Computed values

| Crystal | Symmetry | Method | Result |
|---|---|---|---|
| Al4CoNi15 | P4/mmm | r²SCAN | average volume of cobalt atoms by Bader partitioning 10.3 Å3; average volume of nickel atoms by Bader partitioning 12.5 Å3; average volume of aluminum atoms by Bader partitioning 5.0 Å3 |
| OSc2Si2Y2 | I4/mmm | r²SCAN | average volume of yttrium atoms by Bader partitioning 17.5 Å3; average volume of scandium atoms by Bader partitioning 10.8 Å3; average volume of silicon atoms by Bader partitioning 34.2 Å3; average volume of oxygen atoms by Bader partitioning 11.9 Å3 |
| AlFeMn | P4/nmm | r²SCAN | average volume of manganese atoms by Bader partitioning 14.8 Å3; average volume of iron atoms by Bader partitioning 14.6 Å3; average volume of aluminum atoms by Bader partitioning 10.8 Å3 |
| Pa2Se5Sr | I4/mcm | r2SCAN+rVV10 | average volume of strontium atoms by Bader partitioning 19.5 Å3; average volume of protactinium atoms by Bader partitioning 19.9 Å3; average volume of selenium atoms by Bader partitioning 29.2 Å3 |
| Au14GaSb | Amm2 | r²SCAN | average volume of gold atoms by Bader partitioning 18.5 Å3; average volume of gallium atoms by Bader partitioning 13.5 Å3; average volume of antimony atoms by Bader partitioning 19.4 Å3 |
| Ag3Ca2Ga2 | C2/m | r²SCAN | average volume of calcium atoms by Bader partitioning 14.7 Å3; average volume of silver atoms by Bader partitioning 24.6 Å3; average volume of gallium atoms by Bader partitioning 23.2 Å3 |
| Sc2RhZn | Fm-3m | r²SCAN | average volume of scandium atoms by Bader partitioning 11.0 Å3; average volume of rhodium atoms by Bader partitioning 27.4 Å3; average volume of zinc atoms by Bader partitioning 20.3 Å3 |
| Mg3NbRh4 | I4/mmm | r²SCAN | average volume of magnesium atoms by Bader partitioning 5.1 Å3; average volume of niobium atoms by Bader partitioning 13.1 Å3; average volume of rhodium atoms by Bader partitioning 22.8 Å3 |